First-principles data

tetragonal B2NP (P-4m2) by PW91 -> calculated band gap Eg 0.6 eV
tetragonal BaCu3Ga4 (P4/mmm) by DFT-PBE -> DOS near EF (about ±0.4 eV) 0.437 states/eV per atom
cubic EuZn3 (Fm-3m) by DFT-PBEsol -> total magnetic moment per atom 1.7 Bohr magnetons per atom
hexagonal C3F2K2O9Pb3 (P6_3/mmc), freestanding sheet, 1 ML by PBE+D3(BJ) -> average distance from each atom to its closest neighbor 1.708 Å, thickness between the outermost atoms 9.429 Å, lattice parameter a 5.289 Å